DFT results

With r2SCAN+rVV10, we obtain for the reaction Si-N + HBr → Si-Br + H-N of one molecule with one Si-N bond in amorphous Si4O5N2 (at one 1.75 Å bond picked for a low transition state, with the attacked Si bonded to 2 O and 2 N, and the leaving N to 3 Si at angles of 115° and 129° to the bond, before the molecule comes) (remark: a learned potential made the glass) a Bader effective charge of the Si being attacked of 3.17 e and a q_Bader(leaving N) of -2.30 e.

Calculations on SiCl4(ads) → SiCl3(ads) + Cl(ads) on NiSi2(111) (Si termination, Si precoverage 15.6 nm⁻²) (1.15 nm² cell) with rev-vdW-DF2 (remark: this method missed its lab check on clean surfaces' barriers) yield an ETS − EIS, with the adsorbed reactant as initial state of 0.55 eV, an Ea,app (from the gas-phase reactant) of 0.19 eV and a transition-state destabilization relative to the clean surface, both energies referenced to the gas (positive = less stable) of -0.02 eV.

With HSE06 on r2SCAN geometries, we obtain for an O atom (bonded to 4 Zn; 3.18 Å from the defect) at an O vacancy holding one H (charge -1; as H on metal; the missing O was bonded to 2 In and 1 Ga; nearest metals In at 1.9 Å, Ga at 1.9 Å, In at 2.4 Å, Zn at 2.6 Å and Zn at 3.3 Å) in amorphous In-Ga-Zn oxide (In:Ga:Zn = 2:1:3) (remark: such values missed their lab check; a learned potential made the glass; it may ionize in a larger cell; metals trap two of the electrons, and in HSE06 such forms are almost never as stable as charge +1) a ¹⁷O C_Q of -2.97 MHz.

Calculations on SiHF3/HfSi(210) (Si termination, lattice parameters b < c < a) with rev-vdW-DF2 (remark: this method missed its lab check on binding energies; some starts fell apart, so it may be short-lived) yield a harmonic Gibbs free energy of adsorption at 10 Pa and 200 °C of 0.20 eV, a harmonic Gibbs free energy of adsorption at 10 Pa and 300 °C of 0.46 eV and a harmonic Gibbs free energy of adsorption at 10 Pa and 400 °C of 0.71 eV.

With PBEsol on rescaled r2SCAN geometries, we obtain for the Mn-O pair (Mn on Al's site and O off-centre on a vacant Ni site) in NiAl (Pm-3m) (CsCl type structure, 108-site supercell) (remark: not checked against measurements; may include binding to the vacancy beside O; only an order of magnitude, with no vibrational entropy) a log₁₀ K_pair at 100 °C (dilute-limit equilibrium ratio of pair concentration to the product of isolated-solute concentrations, all per host atom) of 2.1 and a log₁₀ K_pair at 400 °C (dilute-limit equilibrium ratio of pair concentration to the product of isolated-solute concentrations, all per host atom) of 1.7.

With r2SCAN+rVV10, we obtain for one Mo atom on free-standing monolayer 1H-WS2 with a vacancy of one W and all its six S neighbours (at the transition state for passing through) a nearest-neighbour Mo–S distance of 2.89 Å.

Calculations on the B_{Al}–H_{i} pair in aluminium nitride (charge 0, spin 1/2, about Cs symmetry, nucleus: Al with 4 N at 1.87 to 1.90 Å, 4.78 Å from the atom with the most spin, mean of 2 alike) with r2SCAN on HSE06 geometries (remark: this charge is never the stable one; the isotropic part lacks core polarization) yield an isotropic hyperfine parameter a for ²⁷Al of 14.9 MHz and a ²⁷Al anisotropic hyperfine constant b (A∥ = a + 2b) of 0.84 MHz.

With DFT-r2SCAN, we obtain for an O atom (bonded to 2 In and 2 Zn; 3.32 Å from the defect) at an O vacancy (charge 0; the missing O was bonded to 1 In and 2 Ga; nearest metals Ga at 1.5 Å, Ga at 1.8 Å, In at 2.9 Å, In at 2.9 Å and Zn at 3.2 Å) in amorphous In-Ga-Zn oxide (In:Ga:Zn = 1:2:1) (remark: such values missed their lab check; a learned potential made the glass) a ¹⁷O C_Q of -2.13 MHz and an electric-field-gradient (EFG) asymmetry η of 0.24.

With r2SCAN ΔSCF on r2SCAN+rVV10 geometries, we obtain for a Hf atom (in Cl3Hf; bonded to 3 Cl, and to 3 O of the surface) of reacted HfCl4 (split into Cl3Hf (on In and O) and Cl (on In)) on hydroxylated (111) surface of bixbyite-type In2O3 with a bridging OH coverage of 3.4 nm⁻² (coverage 0.56 per nm²) (remark: not checked against measurements; other products may be lower; less sure for a transition metal in a compound) a shift in Hf 4f7/2 core ionisation energy relative to hafnium attached to 4 Cl in HfCl4 gas of -3.16 eV, an initial-state contribution to the Hf 4f7/2 core-level shift relative to Hf bonded to 4 Cl in gas-phase HfCl4 of -1.89 eV and an electronic relaxation part of the hafnium 4f7/2 XPS shift, referenced to Hf attached to 4 Cl in HfCl4 vapour of -1.27 eV.

Calculations on regular Al–O bond, near-interface, Al2O3 on InAs(001) with In termination (2.4 Å into the amorphous Al2O3 from interface 1, the upper cation-terminated (001) face of InAs against Al2O3, total charge 0, reaction: among the atoms of Al-O + H2, a step that breaks O-Al, O-Al, Al-O, Al-O, Al-O, Al-O and H-H and forms In-H, Al-O, Al-O, O-Al and O-H) with DFT-r2SCAN (remark: one path at one site in one model; not checked against measurements) yield a ΔE_rxn of 0.16 eV.

Calculations on adsorbed SiH3Cl on the Si-terminated CoSi2(111) slab with a preadsorbed iPr-amd coverage of 1.3 nm⁻² (1.49 nm² cell, iPr-amd: N,N'-diisopropylacetamidinate) with r2SCAN+rVV10//rev-vdW-DF2 (remark: the same calculation in rev-vdW-DF2 missed its lab check on clean surfaces) yield an adsorption energy E_ads (negative = bound) of -0.39 eV.

With transition-state theory on HSE06-D3(BJ)//r2SCAN+rVV10, we obtain for the reaction O-H* + BCl3 + NMe3 → O-BCl2* + NMe3·HCl (first ligand exchange) on α-cristobalite SiO2(101) with 4.9 single silanols per nm² (1.63 nm² cell) (remark: r2SCAN+rVV10 missed its lab check on barriers; a higher saddle may lie on the way; other bonds change too) a log10(k/s⁻¹) from the adsorbed state at 100 °C of 3.6, a log10(k/s⁻¹) from the adsorbed state at 200 °C of 5.9, a log10(k/s⁻¹) from the adsorbed state at 300 °C of 7.4 and a log10(k/s⁻¹) from the adsorbed state at 400 °C of 8.5.

Calculations on diffusion of the pair of substitutional P and a vacancy on Al sites along the (112)[1-10] symmetric tilt grain boundary in θ-CuAl2 with DFT-PBEsol (remark: not checked against measurements) yield an energy of the defect at the boundary minus that of the same defect in bulk CuAl2 of -1.04 eV.

With harmonic transition-state theory on optB88-vdW//rev-vdW-DF2, we obtain for HCOOH* dissociation to CHOH* + O* on O/Ru(10-15) with an initial coverage of 8.9 O atoms/nm² (1.35 nm² cell) (remark: the same calculation in rev-vdW-DF2 missed its lab check on clean surfaces' barriers; the barrier may be too high, as the path starts above the reactants' lowest state; the layer rearranges into a higher form than its reference, and a lower one may exist; the search may have missed a lower arrangement of the layer) a log10 of the rate constant of the forward reaction in s⁻¹ at 200 °C of -3.4, a log10 of the rate constant of the forward reaction in s⁻¹ at 300 °C of -0.7, a log10 of the rate constant of the forward reaction in s⁻¹ at 400 °C of 1.2 and a log10 of the unblocked reaction probability per gas-surface encounter at 300 °C (no blocking by the layer) of -9.0.

Calculations on TiO2 (anatase, 16 f.u.) with Zn on 1 of the Ti sites and F on 2 of the O sites (lowest arrangement found, stress-free, space group P-4m2, the ideal anatase cell's axes a ≤ b, single domain at 0 K and fixed strain) with DFT (LDA) (remark: the same calculation in r2SCAN+rVV10 missed its lab check) yield a dielectric constant along b between fields of ±1 MV/cm of 47.9, an induced polarisation along the b axis at 1 MV/cm of 4.16 μC cm⁻² and an energy-storage density W at E = 1 MV/cm (E ∥ b) of 2.08 J/cm³.

With r2SCAN+rVV10//rev-vdW-DF2, we obtain for SiH3CH3* dissociation to SiH2CH3* and H* on Mo/Si-terminated t-MoSi2(110) (remark: the same calculation in rev-vdW-DF2 missed its lab check; an earlier saddle may be higher; the top lies below the separated reactants or products) an ETS − EIS, with the adsorbed reactant as initial state of 0.02 eV and an Ea,app (from the gas-phase reactant) of -1.45 eV.

Calculations on HCOOH* → HCO* + OH* on CH2CHCHCH2-precovered Mo(110) (1.8 CH2CHCHCH2/nm²) (1.12 nm² cell) with optB88-vdW//rev-vdW-DF2 (remark: the same calculation in rev-vdW-DF2 missed its lab check on clean surfaces' barriers; the layer has a lower arrangement that the search missed; any barrier to entering the layer is left out) yield an Ea,app (from the gas-phase reactant) of -1.53 eV.

With ωB97M-V with measured sublimation enthalpies and rev-vdW-DF2's formation energy of the solid, we obtain for the reaction Cu(acac)2(g) + 5/2 [AlH(CH3)2]2(g) → CuAl(s) + 2 Al(acac)(CH3)2(g) + 2 Al(CH3)3(g) + 5/2 H2(g) (acac: acetylacetonate) (remark: this method missed its lab check) a reaction enthalpy at 298 K of -4.06 eV.

With rev-vdW-DF2//r2SCAN+rVV10, we obtain for O3 adsorbed on GaAs(100)-(2×2), ending in As dimers with one H each (coverage 0.78 per nm², reacted: split into O2 (on As and Ga) and O (on As and Ga), 1 O-O bond opened) (remark: not checked against measurements; other products may be lower) a reaction energy for chemisorption from the gas, with reaction at the surface (negative = exothermic) of -4.17 eV.

With HISS, we obtain for V_O–H complex near the a-La2O3/a-SiO2 interface (0.5 Å into the amorphous La2O3 from interface 1) (remark: one site in one model; a metastable level in HSE06; the passivant doesn't stay bonded at the defect; a nearby site is lower; a lower state of another sort isn't counted; includes a wider rearrangement of the stack; an unsure charge correction; the same calculation in HSE06 missed its lab check) an E(+3/+2) − EV, with EV of amorphous La2O3 of 2.12 eV.

With PBEsol on r2SCAN geometries, we obtain for migration of the Fe interstitial in N3Nb4 (I4/mmm, No. 139) (remark: not checked against measurements) a migration barrier in all three dimensions of 3.14 eV and a formation energy of the highest transition state for Fe migration, referenced to bulk Fe of 6.08 eV.

With r2SCAN+rVV10 on r2SCAN geometries, we obtain for Ca_i in amorphous TiO2 (charge +2, mean over cells) (remark: not checked against measurements; a learned potential made the glass; a lower path may be missing) a barrier for 10 Å migration out of its deepest site of 2.90 eV.

Calculations on interstitial B at the coincidence interface of B20 CoSi(001) with N-terminated TiN(111) (one solute atom per 1.15 nm², matched at 6:15 surface cells, rotated by 0°, TiN strained by 1.5% and -2.4%) with DFT-r2SCAN (remark: not checked against measurements; an idealized interface, with no sites tried inside the TiN; r2SCAN probably overstates its magnetism; may not be fully relaxed; the host has moments that may be an artifact; the interface was relaxed in a higher electronic state) yield an EFS^seg, bulk CoSi interstitial site to CoSi fracture surface (negative if bound) of -1.87 eV.

With PBEsol on r2SCAN geometries, we obtain for Sb_i in amorphous W2C (relaxed from the largest voids, mean over sites) (remark: the same calculation in r2SCAN missed its lab check; a learned potential made the glass; other atoms move most in some hops; an estimate, as the glass settled further at some sites; single hops understate the barrier to diffusion) an E_sol at the saddle point of the easiest hop, referenced to bulk Sb of 4.78 eV.

Calculations on the product complex of the gas-phase ligand exchange MoO(CH3)3Cl + Al(CH3)3 → MoO(CH3)4 + Al(CH3)2Cl (singlet) with ωB97M-V//ωB97X-D3(BJ) (ωB97X-V for some structures) (remark: not checked against measurements) yield a ΔH(298 K) relative to separated reactants of -117.9 kJ mol⁻¹.

Calculations on a Ga atom (bonded to 4 O; 3.60 Å from the defect) at an O vacancy (charge 0; the missing O was bonded to 2 In and 1 Ga; nearest metals In at 1.6 Å, Ga at 1.7 Å, In at 2.2 Å, In at 3.1 Å and Zn at 3.5 Å) in amorphous 3:1:1 indium-gallium-zinc oxide with DFT-r2SCAN (remark: not checked against measurements; a learned potential made the glass; with the core hole its sign may differ) yield an initial-state gallium 1s core-electron binding energy minus its mean value in the film without defects of 0.26 eV and an initial-state Ga 1s core-level shift (CLS) from the same atom's binding energy in the pristine structure of 0.08 eV.

With DFT-HSE06, we obtain for the F_{O}–V_{Ge} pair in alpha-quartz germanium(IV) oxide (charge 0, spin 1/2, about C1 symmetry, nucleus: F with 1 Ge at 1.71 Å, part of the defect, 2.91 Å from the atom with the most spin) (remark: in a test radical the isotropic part was over 25% off the all-electron value) an isotropic ¹⁹F hyperfine coupling constant of -0.95 MHz and an axial component b of the fluorine-19 hyperfine interaction (A∥ = a_iso + 2b) of 3.00 MHz.

With DFT-HSE06, we obtain for an O vacancy holding one H in amorphous Sn-Zn oxide (Sn:Zn = 1:1) (mean over sites) (remark: a learned potential made the glass; not checked against measurements) an energy of reaction per H for incorporation of H from H2 gas into the vacancy, q = 0 before and +1 after filling, EF at CBM (negative = exothermic) of -0.10 eV and an energy of reaction per H for incorporation of H from H2 gas into the vacancy, q = +2 before and +1 after filling, EF at CBM (negative = exothermic) of -0.43 eV.

Calculations on a C atom (bonded to H and 2 O) of intact adsorbed HCOOH on bare Pt(111) (coverage 0.94 per nm²) with PBEsol ΔSCF on r2SCAN+rVV10 geometries yield a C 1s binding energy (referenced to the Fermi level, calibrated to one measured line) of 287.42 eV.

With HISS, we obtain for Pt on Mg's site in MgO (Fm-3m) (net spin 2 μB at charge 0 and 1 μB at charge -1) (remark: such values missed their lab check) a reorganization energy in charge state 0, from the optimized geometry of charge state -1 of 1.57 eV, a Huang–Rhys S of the final charge state 0 after a vertical transition at the geometry of charge state -1 of 27, an effective mode energy in charge state 0, one-dimensional 0/-1 configuration coordinate of 51 meV, a reorganization energy in charge state -1, from the optimized geometry of charge state 0 of 1.60 eV, a Huang–Rhys S of the final charge state -1 after a vertical transition at the geometry of charge state 0 of 27 and an effective mode energy in charge state -1, one-dimensional 0/-1 configuration coordinate of 52 meV.

With LAK on r2SCAN geometries, we obtain for a Zn atom (bonded to 4 O; 3.81 Å from the defect) at an O vacancy holding one H (charge +1; as H on metal; the missing O was bonded to 2 In and 1 Zn; nearest metals Zn at 2.0 Å, In at 2.1 Å, In at 2.5 Å, Zn at 2.8 Å and Zn at 3.2 Å) in amorphous ternary oxide containing indium and zinc in a mole ratio of 1 to 5 (remark: such values missed their lab check; a learned potential made the glass; the sign means little, as η is near 1) a C_Q (e²qQ/h) of ⁶⁷Zn of -25.0 MHz.

Calculations on O interstitial at the 30° Shockley partial dislocation in carbon (Fd-3m, No. 227) (Burgers vector 1/6⟨112⟩, line along ⟨110⟩, glide plane (111), core structure: glide set, with its core atoms paired along the line, one defect per 10.1 Å of line) with dielectric-dependent r2SCAN hybrid on r2SCAN geometries (remark: the same calculation in r2SCAN missed its lab check in Si) yield a dislocation binding energy of the defect with charge 0, positive if attractive of 5.06 eV.